Calculated properties

diffusion of the interstitial N along the (112)[1-10] symmetric tilt grain boundary in C11b WSi2; r2SCAN (remark: not checked against measurements); segregation energy relative to the same defect in bulk WSi2 (negative = favourable) -1.47 eV